crystal & space group & case & functional & remark & ω$_{max}$(Γ) [1/cm] \\
\hline
ordered K$_{0.2}$Na$_{0.8}$I & R$\bar{3}$m & - & GGA-PBEsol & without LO-TO splitting & 167 \\
ordered Ge$_{0.75}$Sn$_{0.25}$O$_2$ & Pmmm & - & r²SCAN & without LO-TO splitting & 872 \\
MgPt$_2$Ni & Cmmm & +4.5% shear strain between [010] and [100] & r²SCAN & without LO-TO splitting & 343 \\
PdAuCoSn$_2$ & P3m1 & - & r²SCAN & without LO-TO splitting & 212 \\
Pb$_3$SnSe$_3$Te & R3m & -3% biaxial strain in the (0001) plane, other dimensions held & GFN1-xTB (tight binding) & without LO-TO splitting & 208 \\
CaGe2O5 & P-1 & -2% biaxial strain in the (100) plane & r²SCAN & without LO-TO splitting & 913 \\
SrMg$_2$Si$_2$ & I4/mmm & - & SevenNet-l3i5 (machine-learned potential) & without LO-TO splitting & 356 \\
PtZn$_2$Ga & P4/mmm & - & HSE & without LO-TO splitting & 233 \\
InCu$_4$Sn & F$\bar{4}$3m & - & PET-OMat-S (machine-learned potential) & without LO-TO splitting & 265 \\
TaMo$_5$ & P2/m & +1% uniaxial strain along [100] & GGA-PBEsol & doubtful: it relaxed to a cell whose proportions differ from the given one's by over 8%; without LO-TO splitting & 271 \\
Ba3Sr3P3ICl2 & Cm & - & HSE12 & without LO-TO splitting & 250 \\
SrTlAlTeSe3 & Aem2 & - & GGA-PBEsol & without LO-TO splitting & 355 \\
Ti3Au2Ga & P4/mmm & - & GGA-PBEsol & without LO-TO splitting & 260 \\
InBiO4 & Cmmm & - & GGA-PBEsol & without LO-TO splitting & 654 \\
Ti$_4$AlSiC$_2$ & P$\bar{6}$m2 & - & MACE-MPA-0 (machine-learned potential) & without LO-TO splitting & 572 \\
SnBrI & C2/m & - & r²SCAN+rVV10 & without LO-TO splitting & 145 \\
InAl$_6$P$_6$As & R3m & on the lattice of GaAl6P6As & HSE & without LO-TO splitting & 503 \\
RbHS & I4/m & on the lattice of CsHS & GGA-PBEsol & without LO-TO splitting & 2364 \\
Cs$_2$KIrH$_6$ & Fm$\bar{3}$m & - & HSE & without LO-TO splitting & 1998 \\
BeZn$_5$S$_4$Te$_2$ & Cm & - & PET-MAD-S 1.6 (machine-learned potential) & without LO-TO splitting & 496 \\
NbTa$_2$Mo & F$\bar{4}$3m & - & HISS & without LO-TO splitting & 221 \\
LiCa$_4$B$_3$N$_6$ & Im$\bar{3}$m & - & LDA & without LO-TO splitting & 1766 \\
AuInTe2 & I-42d & - & PET-OMAD-S (machine-learned potential) & without LO-TO splitting & 160 \\
Mg$_2$CdZn$_3$O$_6$ & P3m1 & +1.6% biaxial strain in the (10-10) plane & r²SCAN & without LO-TO splitting & 623 \\